DFT results

BaPd$_{5}$Si$_{2}$ in Immm
functional: r²SCAN
mass density: 8.35 g/cm^3
decomposition energy (negative if stable): 4 meV atom⁻¹
cohesive energy: 4.69 eV per atom
DOS at E$_{F}$: 0.42 per eV per atom

ScInTe$_{3}$ in R3m
functional: r2SCAN+rVV10
mass density: 5.46 g/cm^3
decomposition energy (negative if stable): 12 meV atom⁻¹
cohesive energy: 3.79 eV per atom

Co$_{2}$Si$_{3}$ in P-3m1
functional: r²SCAN
mass density: 5.81 g/cm^3
decomposition energy (negative if stable): 60 meV atom⁻¹
cohesive energy: 5.06 eV per atom
DOS at E$_{F}$: 0.32 per eV per atom

zincospiroffite (Zn$_{2}$Te$_{3}$O$_{8}$)
functional: r2SCAN+rVV10
mass density: 5.69 g/cm^3
decomposition energy (negative if stable): -13 meV atom⁻¹
cohesive energy: 3.92 eV per atom

Ti$_{2}$Si$_{2}$O$_{7}$ in C2/m
functional: r²SCAN
mass density: 3.61 g/cm^3
decomposition energy (negative if stable): 39 meV atom⁻¹
cohesive energy: 6.56 eV per atom

DyNiGe2 in Cmcm
functional: r²SCAN
mass density: 8.72 g/cm^3
decomposition energy (negative if stable): -16 meV atom⁻¹
DOS at E$_{F}$: 0.38 per eV per atom

CaCo$_{2}$AsN in Cmcm
functional: r2SCAN+rVV10
mass density: 6.10 g/cm^3
decomposition energy (negative if stable): -53 meV atom⁻¹
cohesive energy: 4.62 eV per atom
DOS at E$_{F}$: 0.62 per eV per atom

CaY2O4 in Fd-3m
functional: r2SCAN+rVV10
mass density: 4.27 g/cm^3
decomposition energy (negative if stable): 67 meV atom⁻¹
cohesive energy: 6.86 eV per atom